Simulation summary

Ce6CoSn2 in No. 189; optB88-vdW; electronic DOS in a window of about ±0.4 eV centered on the Fermi energy: 3.817 states/eV per atom
ilmenite-type MgGeO3 in R-3, Ru substituting for Ge, 1 in 8; DFT (LDA); total magnetic moment per cell: 2 μB; largest on-site spin moment: 1.407 μB
TiZrSeO5 in Pm; rev-vdW-DF2; average volume per atom: 12.8 Å3/atom
Ba4SrSn3O12 in No. 229, neutral Ba self-interstitial, cell size N_atoms = 40; r2SCAN+SOC; electronic DOS in a window of about ±0.4 eV centered on the Fermi energy: 0.584 states/eV per atom
VBiO3 in No. 62, (100) surface, film 5.6 angstroms in thickness; DFT-HSE06 (remark: doubtful: this k-mesh is coarse for a metal); electron affinity χ: 3.21 eV
Ba5CrN5 in No. 12, As incorporated on the N sublattice (site 1 of 3), 1 in every 20 substituted; WC; calculated widest gap in the density of states around EF: 0.417 eV; calculated E_LUMO − E_HOMO: 0.084 eV
Zr2Ag3 in No. 129; DFT-r2SCAN; electronic DOS in a window of about ±0.2 eV centered on the Fermi energy: 0.600 states/eV per atom
AgInSe2 in No. 156; DFT (LDA) (remark: doubtful: it includes the strain energy of another functional's geometry); E_f: -0.26 eV per atom; vs experiment: AgInSe2 (I-42d): formation enthalpy -241.8 kJ/mol